Computed values

Ta-site-substituted KTaO3 in the perovskite structure (4 Nb per 8 f.u.), one quasi-random cell, stress-free, space group Cc, pseudocubic axes a ≤ b ≤ c
functional: PBEsol
remark: not checked against measurements; includes local shifts around the defects
mean Ta polar displacement ⟨ua⟩: 0.046 Å
mean polar off-centring of tantalum along the b axis: 0.048 Å
average polar shift of Ta in the c direction: 0.048 Å

perovskite KTaO3, (111) film at +2% biaxial strain, space group Cm, pseudocubic axes a ≤ b ≤ c
functional: r2SCAN+rVV10
remark: not checked against measurements; functionals disagree on how polar it is
mean Ta polar displacement ⟨ua⟩: 0.038 Å
mean polar off-centring of tantalum along the b axis: 0.038 Å
average polar shift of Ta in the c direction: 0.057 Å